First-principles data

PET-OMat-S+D3(BJ) (machine-learned potential) predicts that Ga2CuLiSe2S2 (space group C2) has an average volume per atom of 20.4 Å^3/atom.

rev-vdW-DF2 gives AuCuTlRbI4 (space group C2) (+1% uniaxial strain along [100]) an average volume per atom of 39.1 Å^3/atom.